DFT results

DFT (PBEsol) gives GePdPtSi (Pm, no. 6) ((010) biaxial strain, ε = +2%) a mean density of states in a window of roughly ±0.2 eV centred on E_F of 0.265 states/eV per atom, a ΔE vs. the undeformed cell of 5.926 meV/atom and a ⟨σ_∥⟩ (tension positive) of 2.606 GPa. WC predicts that BGe2Sc2 (I4/mmm, no. 139) has a mean density of states in a window of roughly ±0.2 eV centred on E_F of 0.566 states/eV per atom. DFT (PBEsol) predicts that AuCuNi4Sn2 (Amm2, no. 38) (+1% uniaxial strain parallel to [100]) has a cell parameter a of 4.348 Å, a unit-cell edge length b of 5.576 Å, a unit-cell parameter c of 9.001 Å, a crystal density of 11.15 g cm⁻³, a mean distance to the closest neighbouring atom of 2.565 Å and a distance from copper to the closest atom in its first coordination shell of 2.550 Å. PBE+D3(BJ) predicts that N2PbZr (P3m1, no. 156) has a wavenumber of the lowest-lying optical phonon at the Brillouin zone centre (negative if imaginary) of 57.10 cm⁻¹. DFT (PBE) predicts that a two-dimensional structure of Pb2SSe has an in-plane ⟨Y_2D⟩ of 36.09 N/m. revPBE predicts that a two-dimensional structure of Ga2SSe (in-plane ε_xx = ε_yy = +1%) (remark: doubtful) has an E_vac − E_CBM of 4.03 eV. PBE+D3(BJ) predicts that Hf3S4Se2 (P-3m1, no. 164) ((0001) biaxial strain, ε = +2%) has a theoretical min. direct gap of 1.026 eV. DFT (PBEsol) gives a two-dimensional structure of MoReS3Se (uniaxial strain ε_xx = +0.75%, x ∥ shortest lattice vector) (remark: doubtful) a workfunction of 4.58 eV.